Calculated properties

According to r2SCAN + a Boltzmann size-effect model, CaAu2 in Imma, no. 74 (J ⟂ [11-1] within the (101) surface plane, single crystal, Fuchs-Sondheimer-type diffuse surfaces with p = 0) (remark: not checked against measurements; its bulk resistivity comes from a calculation that missed its lab check) has a resistivity of a 5 nm wide square wire at 295 K of 57.2 micro-ohm cm, a resistivity of a 10 nm wide square wire at 295 K of 35.8 micro-ohm cm and a resistivity of a 20 nm wide square wire at 295 K of 25.1 micro-ohm cm.